r2SCAN predicts that Ba2CsPd2Si15 (I-4) has a cell volume per atom of 21.3 Å³/atom.
HSE06 gives HfO4Th (P2_1/c) a formation energy from the elements of -3.77 eV atom⁻¹.